Relaxed structures from a DFT study of the reaction Ir(MeCp)(cod)* → Ir(cod)* + (MeCp)* on Ir(111) precovered with 3.7 NH per nm²

They can include metastable forms and reference structures, such as a clean host or a free molecule. Learned potentials proposed many of the starting structures, and made any amorphous part.

A slab (H6Ir150N6), relaxed in rev-vdW-DF2 with the first 100 atoms held:
162
Lattice="13.643 0 0 -6.8215 11.8152 0 0 0 32.5" pbc="T T F"
Ir 1.364 0.788 6
Ir 4.093 0.788 6
Ir 6.821 0.788 6
Ir 9.55 0.788 6
Ir 12.279 0.788 6
Ir 0 3.151 6
Ir 2.729 3.151 6
Ir 5.457 3.151 6
Ir 8.186 3.151 6
Ir 10.914 3.151 6
Ir -1.364 5.514 6
Ir 1.364 5.514 6
Ir 4.093 5.514 6
Ir 6.822 5.514 6
Ir 9.55 5.514 6
Ir -2.729 7.877 6
Ir 0 7.877 6
Ir 2.729 7.877 6
Ir 5.457 7.877 6
Ir 8.186 7.877 6
Ir -4.093 10.24 6
Ir -1.364 10.24 6
Ir 1.364 10.24 6
Ir 4.093 10.24 6
Ir 6.822 10.24 6
Ir 0 0 8.228
Ir 2.729 0 8.228
Ir 5.457 0 8.228
Ir 8.186 0 8.228
Ir 10.914 0 8.228
Ir -1.364 2.363 8.228
Ir 1.364 2.363 8.228
Ir 4.093 2.363 8.228
Ir 6.822 2.363 8.228
Ir 9.55 2.363 8.228
Ir -2.729 4.726 8.228
Ir 0 4.726 8.228
Ir 2.729 4.726 8.228
Ir 5.457 4.726 8.228
Ir 8.186 4.726 8.228
Ir -4.093 7.089 8.228
Ir -1.364 7.089 8.228
Ir 1.364 7.089 8.228
Ir 4.093 7.089 8.228
Ir 6.821 7.089 8.228
Ir -5.457 9.452 8.228
Ir -2.729 9.452 8.228
Ir 0 9.452 8.228
Ir 2.729 9.452 8.228
Ir 5.457 9.452 8.228
Ir 0 1.575 10.456
Ir 2.729 1.575 10.456
Ir 5.457 1.575 10.456
Ir 8.186 1.575 10.456
Ir 10.914 1.575 10.456
Ir -1.364 3.938 10.456
Ir 1.364 3.938 10.456
Ir 4.093 3.938 10.456
Ir 6.822 3.938 10.456
Ir 9.55 3.938 10.456
Ir -2.729 6.301 10.456
Ir 0 6.301 10.456
Ir 2.729 6.301 10.456
Ir 5.457 6.301 10.456
Ir 8.186 6.301 10.456
Ir -4.093 8.665 10.456
Ir -1.364 8.665 10.456
Ir 1.364 8.665 10.456
Ir 4.093 8.665 10.456
Ir 6.821 8.665 10.456
Ir -5.457 11.027 10.456
Ir -2.729 11.027 10.456
Ir 0 11.027 10.456
Ir 2.729 11.027 10.456
Ir 5.457 11.027 10.456
Ir 1.364 0.788 12.684
Ir 4.093 0.788 12.684
Ir 6.821 0.788 12.684
Ir 9.55 0.788 12.684
Ir 12.279 0.788 12.684
Ir 0 3.151 12.684
Ir 2.729 3.151 12.684
Ir 5.457 3.151 12.684
Ir 8.186 3.151 12.684
Ir 10.914 3.151 12.684
Ir -1.364 5.514 12.684
Ir 1.364 5.514 12.684
Ir 4.093 5.514 12.684
Ir 6.822 5.514 12.684
Ir 9.55 5.514 12.684
Ir -2.729 7.877 12.684
Ir 0 7.877 12.684
Ir 2.729 7.877 12.684
Ir 5.457 7.877 12.684
Ir 8.186 7.877 12.684
Ir -4.093 10.24 12.684
Ir -1.364 10.24 12.684
Ir 1.364 10.24 12.684
Ir 4.093 10.24 12.684
Ir 6.822 10.24 12.684
Ir 0.005 0.001 14.883
Ir 2.735 0.004 14.892
Ir 5.458 0.01 14.911
Ir 8.189 0.006 14.904
Ir 10.914 0.005 14.9
Ir 1.374 2.366 14.903
Ir 4.09 2.367 14.895
Ir 6.817 2.355 14.916
Ir 9.546 2.366 14.872
Ir 12.273 2.362 14.894
Ir -2.728 4.726 14.908
Ir 0.001 4.732 14.902
Ir 2.735 4.727 14.902
Ir 5.457 4.732 14.903
Ir 8.178 4.723 14.927
Ir -1.363 7.091 14.87
Ir 1.365 7.087 14.902
Ir 4.096 7.086 14.905
Ir 6.823 7.087 14.868
Ir 9.55 7.087 14.91
Ir 0.001 9.442 14.915
Ir 2.728 9.449 14.882
Ir 5.455 9.437 14.91
Ir 8.181 9.442 14.902
Ir -2.719 9.456 14.91
Ir 0.007 1.576 17.071
Ir -1.319 3.909 17.066
Ir 1.386 3.942 17.061
Ir 6.811 3.924 17.12
Ir 5.473 6.322 17.136
Ir -4.09 8.715 17.063
Ir -1.354 8.717 17.143
Ir -5.493 11.011 17.076
Ir 0.05 11.01 17.08
Ir 2.739 11.044 17.07
Ir 5.457 11.025 17.072
Ir 8.197 1.53 17.152
Ir 10.991 1.542 17.172
Ir 2.659 1.572 17.172
Ir 4.058 4.002 17.185
Ir 9.557 3.985 17.161
Ir -2.769 6.278 17.174
Ir 0.015 6.262 17.159
Ir 2.736 6.274 17.162
Ir 8.241 6.274 17.175
Ir 1.365 8.697 17.163
Ir 4.098 8.708 17.159
Ir 6.818 8.722 17.157
Ir -2.736 10.987 17.152
Ir 5.507 1.542 17.29
N 4.005 0.73 18.407
N 9.584 2.362 18.359
N 5.446 3.234 18.424
N -1.366 7.102 18.357
N 6.852 7.113 18.371
N 2.731 7.882 18.397
H 3.98 0.707 19.431
H 9.593 2.361 19.383
H 5.451 3.259 19.448
H -1.368 7.111 19.381
H 6.854 7.13 19.396
H 2.724 7.875 19.421
